DFT results

| crystal | symmetry | case | functional | remark | result |
|---|---|---|---|---|---|
| baddeleyite-type HfO2 | - | F_O-Ba_Hf associate | PBE0 | the host may rearrange around Ba_Hf–F_O(+1); the host may rearrange around Ba_Hf(0) | binding energy (positive if they attract) (Ba_Hf(0) + F_O(+1) → Ba_Hf–F_O(+1)) 0.65 eV |
| 4H-SiC | P63mc | Si_C-As_Si associate | hybrid DFT (HSE06) | As_Si–Si_C(+1) can rearrange into a lower defect; As_Si–Si_C can rearrange into a lower defect | binding energy (positive if they attract) (Fermi level at the valence band's top) 0.35 eV; binding energy (positive if they attract) (Fermi level at mid-gap) 0.65 eV; binding energy (positive if they attract) (between neutral defects) 0.65 eV |
| alpha-Al2O3 | - | Mg_Al-Mg_Al associate | hybrid DFT (HSE06) | the host may rearrange around Mg_Al–Mg_Al(+2) | binding energy (positive if they attract) (Mg_Al(+1) + Mg_Al(+1) → Mg_Al–Mg_Al(+2)) -0.06 eV |
| GaN (gallium nitride) | - | F_N-C_Ga associate | hybrid DFT (HSE06) | - | binding energy (positive if they attract) (C_Ga(+1) + F_N(+2) → C_Ga–F_N(+3)) 1.07 eV; binding energy (positive if they attract) (C_Ga(+1) + F_N(+1) → C_Ga–F_N(+2)) 1.81 eV; binding energy (positive if they attract) (C_Ga(+1) + F_N(0) + e⁻ → C_Ga–F_N(0)) 1.63 eV |